Calculated properties

HSE06 ΔSCF on r2SCAN+rVV10 geometries gives a surface Hf atom (bonded to 6 O, and to F of the adsorbate; 1.2 Å below the adsorbate-free surface's top heavy atom) beside reacted hexafluoroacetylacetone (enol) (split into C5HF6O2 (on Hf) and H (on O)) on bare monoclinic HfO2(-111) (coverage 0.76 per nm²) (remark: its lab check passed, but had no case like this; other products may be lower; less sure for a transition metal in a compound) an EB(Hf 4f7/2) − EB(substrate Hf 4f7/2) of 0.31 eV.